First-principles data

neutral As atom interacting with a neutral Re atom in vacuum, lowest electronic state found, head-on collision, by centre-of-mass energy / scalar-relativistic MP2 (remark: not checked against measurements) / classical turning point at 1000 eV: 0.670 Å
neutral Sr atom interacting with a neutral Sb atom in vacuum, lowest electronic state found, head-on collision, by centre-of-mass energy / scalar-relativistic LDA (remark: not checked against measurements) / classical turning point at 1 eV: 2.211 Å / classical turning point at 3 eV: 2.069 Å / classical turning point at 10 eV: 1.820 Å / classical turning point at 30 eV: 1.541 Å / classical turning point at 100 eV: 1.223 Å / classical turning point at 300 eV: 0.945 Å
neutral H atom interacting with a neutral Ar atom in vacuum, lowest electronic state found, head-on collision, by centre-of-mass energy / scalar-relativistic LDA (remark: not checked against measurements) / classical turning point at 1000 eV: 0.1261 Å / classical turning point at 3000 eV: 0.0591 Å
W–W pair (neutral atoms, isolated), lowest electronic state found, head-on collision, by centre-of-mass energy / scalar-relativistic PBE0 (remark: not checked against measurements; lacks spin-orbit coupling, which matters here) / classical turning point at 1 eV: 1.705 Å / classical turning point at 3 eV: 1.656 Å / classical turning point at 10 eV: 1.546 Å / classical turning point at 30 eV: 1.394 Å / classical turning point at 100 eV: 1.184 Å
neutral B atom interacting with a neutral La atom in vacuum, lowest electronic state found, head-on collision, by centre-of-mass energy / scalar-relativistic ωB97M-V (remark: not checked against measurements) / classical turning point at 1 eV: 1.598 Å / classical turning point at 3 eV: 1.508 Å / classical turning point at 10 eV: 1.330 Å / classical turning point at 30 eV: 1.124 Å / classical turning point at 100 eV: 0.865 Å / classical turning point at 300 eV: 0.627 Å
neutral O atom interacting with a neutral Re atom in vacuum, lowest electronic state found, head-on collision, by centre-of-mass energy / scalar-relativistic ωB97M-V (remark: not checked against measurements; lacks spin-orbit coupling, which matters here) / classical turning point at 1 eV: 1.320 Å / classical turning point at 3 eV: 1.284 Å / classical turning point at 10 eV: 1.197 Å / classical turning point at 30 eV: 1.061 Å / classical turning point at 100 eV: 0.865 Å
neutral H atom interacting with a neutral Xe atom in vacuum, lowest electronic state found, head-on collision, by centre-of-mass energy / scalar-relativistic r2SCAN (remark: not checked against measurements) / classical turning point at 1000 eV: 0.2115 Å / classical turning point at 3000 eV: 0.1126 Å
an isolated pair of neutral F and Rh atoms, lowest electronic state found, head-on collision, by centre-of-mass energy / scalar-relativistic Hartree-Fock (remark: not checked against measurements) / classical turning point at 1000 eV: 0.4652 Å / classical turning point at 3000 eV: 0.3037 Å
neutral Ar atom interacting with a neutral Ni atom in vacuum, lowest electronic state found, head-on collision, by centre-of-mass energy / scalar-relativistic LDA (remark: not checked against measurements) / classical turning point at 1 eV: 1.660 Å / classical turning point at 3 eV: 1.542 Å / classical turning point at 10 eV: 1.357 Å / classical turning point at 30 eV: 1.147 Å / classical turning point at 100 eV: 0.894 Å / classical turning point at 300 eV: 0.691 Å
neutral Re atom interacting with a neutral Au atom in vacuum, lowest electronic state found, head-on collision, by centre-of-mass energy / scalar-relativistic ωB97M-V (remark: not checked against measurements) / classical turning point at 1000 eV: 0.777 Å / classical turning point at 3000 eV: 0.588 Å
neutral Na atom interacting with a neutral Os atom in vacuum, lowest electronic state found, head-on collision, by centre-of-mass energy / scalar-relativistic Hartree-Fock (remark: not checked against measurements) / classical turning point at 300 eV: 0.752 Å / classical turning point at 1000 eV: 0.533 Å / classical turning point at 3000 eV: 0.3663 Å
neutral Au atom interacting with a neutral Bi atom in vacuum, lowest electronic state found, head-on collision, by centre-of-mass energy / scalar-relativistic r2SCAN (remark: not checked against measurements; lacks spin-orbit coupling, which matters here) / classical turning point at 1 eV: 2.053 Å / classical turning point at 3 eV: 1.968 Å / classical turning point at 10 eV: 1.802 Å / classical turning point at 30 eV: 1.591 Å / classical turning point at 100 eV: 1.326 Å